Calculated properties

## CaP3 in C2/m, (110) surface, 10.6 Å film
HSE12s results
density of states within about 0.2 eV of the Fermi level: 0.377 states/eV per atom